Simulation summary

According to DFT (PBEsol), Be10O7N2 (R3m) (temperature: 300, grain: 20) has a phonon contribution to the thermal conductivity along c at 300 K (Peierls–Boltzmann equation, GGA-PBEsol) of 57.14 W m⁻¹ K⁻¹.
At the r2SCAN+rVV10 level, Nb2MoO8 (Cm) shows a volume of 12.0 A^3/atom.